CdSbInS4 (I-4, #82) by DFT-PBE (remark: doubtful: it includes the strain energy of another functional's geometry) -> formation energy -0.37 eV per atom
PtLa2O4 (I4/mmm, #139) by DFT-PBEsol -> formation energy -2.59 eV per atom
GaInSeTe (P-6m2, #187) by PBE+D3 -> formation energy -0.46 eV per atom
ordered Bi2Te0.5Se0.5 (P-3m1, #164) by SevenNet-0 (machine-learned potential) -> formation energy -0.18 eV per atom